Simulation summary

At the LDA level, hexagonal titanium monosulphide(112̄0) (P6̄m2, no. 187) (11.2 Å film) shows a density of states within about 0.2 eV of the Fermi energy of 0.862 states/eV per atom.